Compound, Space group, Case, Method, Result
LiGdRhSb, F-43m, 121Sb Mössbauer spectrum, DFT-r2SCAN, isomer shift against InSb (Sb) 2.43 mm/s; quadrupole coupling (Sb) -0.02 mm/s; field gradient Vzz (Sb) 0.042 ×10²¹ V/m²; field gradient's asymmetry (Sb) 0.00
lanthanum tin antimonide (LaSnSb), No. 63, 121Sb Mössbauer effect, r2SCAN+rVV10, isomer shift against InSb (Sb) -0.86 mm/s; quadrupole coupling (Sb) -15.96 mm/s; field gradient Vzz (Sb) 36.4 ×10²¹ V/m²; field gradient's asymmetry (Sb) 0.85
Ag2BiSbSe4, Imma, 121Sb Mössbauer spectrum, DFT-r2SCAN, isomer shift against InSb (Sb) -7.62 mm/s; quadrupole coupling (Sb) 0.38 mm/s; field gradient Vzz (Sb) -0.86 ×10²¹ V/m²; field gradient's asymmetry (Sb) 0.34
Pd4CuSb, Cmmm, 121Sb Mössbauer spectrum, DFT-r2SCAN, isomer shift against InSb (Sb) 2.02 mm/s; quadrupole coupling (Sb) 0.46 mm/s; field gradient Vzz (Sb) -1.06 ×10²¹ V/m²; field gradient's asymmetry (Sb) 0.91
zirconium tin antimonide (Zr6SnSb), No. 38, 121Sb Mössbauer effect, DFT-r2SCAN, isomer shift against InSb (Sb) 2.37 mm/s; quadrupole coupling (Sb) -1.50 mm/s; field gradient Vzz (Sb) 3.42 ×10²¹ V/m²; field gradient's asymmetry (Sb) 0.15
Ag2GeSbSe4, No. 31, 121Sb Mössbauer effect, r2SCAN+rVV10, isomer shift against InSb (Sb) -5.37 mm/s; quadrupole coupling (Sb) 1.40 mm/s; field gradient Vzz (Sb) -3.19 ×10²¹ V/m²; field gradient's asymmetry (Sb) 0.95
CsMg4BiSb2, P4/mmm, 121Sb Mössbauer spectrum, r2SCAN+rVV10, isomer shift against InSb (Sb) 0.66 mm/s; quadrupole coupling (Sb) 0.63 mm/s; field gradient Vzz (Sb) -1.43 ×10²¹ V/m²; field gradient's asymmetry (Sb) 0.00
CrTiSbO6, No. 102, 121Sb Mössbauer effect, DFT-r2SCAN, isomer shift against InSb (Sb) 8.06 mm/s; quadrupole coupling (Sb) 2.26 mm/s; field gradient Vzz (Sb) -5.15 ×10²¹ V/m²; field gradient's asymmetry (Sb) 0.35
SrSbSe2F, No. 129, 121Sb Mössbauer effect, r2SCAN+rVV10, isomer shift against InSb (Sb) -5.65 mm/s; quadrupole coupling (Sb) 7.41 mm/s; field gradient Vzz (Sb) -16.9 ×10²¹ V/m²; field gradient's asymmetry (Sb) 0.00
calcium manganese antimonide (CaMn2Sb2), No. 164, 121Sb Mössbauer effect, r2SCAN+rVV10, isomer shift against InSb (Sb) 1.66 mm/s; quadrupole coupling (Sb) 0.27 mm/s; field gradient Vzz (Sb) -0.61 ×10²¹ V/m²; field gradient's asymmetry (Sb) 0.00
Pt3Bi2Sb, Cmcm, 121Sb Mössbauer spectrum, DFT-r2SCAN, isomer shift against InSb (Sb) -0.31 mm/s; quadrupole coupling (Sb) -0.32 mm/s
barium tin antimonide (BaSnSb), No. 187, 121Sb Mössbauer effect, r2SCAN+rVV10, isomer shift against InSb (Sb) -1.60 mm/s; quadrupole coupling (Sb) 9.91 mm/s; field gradient Vzz (Sb) -22.6 ×10²¹ V/m²; field gradient's asymmetry (Sb) 0.00
CaSbO2Cl, No. 63, 121Sb Mössbauer effect, DFT-r2SCAN, isomer shift against InSb (Sb) -3.40 mm/s; quadrupole coupling (Sb) 13.23 mm/s; field gradient Vzz (Sb) -30.2 ×10²¹ V/m²; field gradient's asymmetry (Sb) 0.17
palladium tin antimonide (Pd5SnSb), No. 123, 121Sb Mössbauer effect, DFT-r2SCAN, isomer shift against InSb (Sb) 1.85 mm/s; quadrupole coupling (Sb) 1.56 mm/s; field gradient Vzz (Sb) -3.56 ×10²¹ V/m²; field gradient's asymmetry (Sb) 0.00
ilmenite-type TlSbO3, -, 121Sb Mössbauer effect, r2SCAN+rVV10, isomer shift against InSb (Sb) 7.75 mm/s; quadrupole coupling (Sb) -1.82 mm/s; field gradient Vzz (Sb) 4.16 ×10²¹ V/m²; field gradient's asymmetry (Sb) 0.00
AuSbO4, No. 9, 121Sb Mössbauer effect, DFT-r2SCAN, isomer shift against InSb (Sb) 7.36 mm/s; quadrupole coupling (Sb) 7.70 mm/s; field gradient Vzz (Sb) -17.6 ×10²¹ V/m²; field gradient's asymmetry (Sb) 0.76
Ti5CSb3, No. 193, 121Sb Mössbauer effect, DFT-r2SCAN, isomer shift against InSb (Sb) 1.71 mm/s; quadrupole coupling (Sb) 7.97 mm/s; field gradient Vzz (Sb) -18.2 ×10²¹ V/m²; field gradient's asymmetry (Sb) 0.76
Ra2LuSbO6, Fm-3m, 121Sb Mössbauer spectrum, DFT-r2SCAN, isomer shift against InSb (Sb) 8.12 mm/s; quadrupole coupling (Sb) 0.00 mm/s
paraelectric SbSI, -, 121Sb Mössbauer effect, r2SCAN+rVV10, isomer shift against InSb (Sb) -6.40 mm/s; quadrupole coupling (Sb) 8.78 mm/s; field gradient Vzz (Sb) -20.0 ×10²¹ V/m²; field gradient's asymmetry (Sb) 0.10
AgCuSb2Se4, C2, 121Sb Mössbauer spectrum, r2SCAN+rVV10, isomer shift against InSb (Sb) -6.42 mm/s; quadrupole coupling (Sb) 5.44 mm/s; field gradient Vzz (Sb) -12.4 ×10²¹ V/m²; field gradient's asymmetry (Sb) 0.62
SrCaMgSbAs, No. 36, 121Sb Mössbauer effect, r2SCAN+rVV10, isomer shift against InSb (Sb) 1.58 mm/s; quadrupole coupling (Sb) 3.58 mm/s; field gradient Vzz (Sb) -8.17 ×10²¹ V/m²; field gradient's asymmetry (Sb) 0.83
hafnium manganese antimonide (Hf6MnSb2), No. 189, 121Sb Mössbauer effect, DFT-r2SCAN, isomer shift against InSb (Sb) 2.38 mm/s; quadrupole coupling (Sb) 0.25 mm/s; field gradient Vzz (Sb) -0.58 ×10²¹ V/m²; field gradient's asymmetry (Sb) 0.29
CsMgSbTe3, No. 36, 121Sb Mössbauer effect, r2SCAN+rVV10, isomer shift against InSb (Sb) -6.75 mm/s; quadrupole coupling (Sb) 0.72 mm/s; field gradient Vzz (Sb) -1.63 ×10²¹ V/m²; field gradient's asymmetry (Sb) 0.66
Cs8Sb2Te, No. 71, 121Sb Mössbauer effect, r2SCAN+rVV10, isomer shift against InSb (Sb) 0.82 mm/s; quadrupole coupling (Sb) 2.36 mm/s; field gradient Vzz (Sb) -5.39 ×10²¹ V/m²; field gradient's asymmetry (Sb) 0.04